DFT results

Compound & System & Functional & Remark & Mean nearest-neighbour distance of zirconium [Å] & Minimum nearest-neighbor bond length d_min of Zr [Å] & Maximum nearest-neighbour distance of Zr [Å] & Zr offset from the regular lattice position [Å] & Average first-shell distance around the replaced atom in the undoped lattice [Å] \\
\hline
ZnO (space group P6_3mc) doped with 8.8×10²⁰ cm⁻³ of Zr replacing 2.08% of the Zn atoms & ordered array of charge-neutral dopants, undoped r2SCAN cell parameters, dopant point group 3m & r2SCAN meta-GGA & not checked against measurements & 1.984 & 1.981 & 1.992 & 0.07 & 1.973 \\